{"compound": "Ni2HfGa intermetallic", "space_group": "P6_3/mmc, no. 194", "method": "DFT-r2SCAN", "nearest neighbours (Ni–Ga) [Å]": 2.43, "nearest neighbours (Ni–Hf) [Å]": 2.68}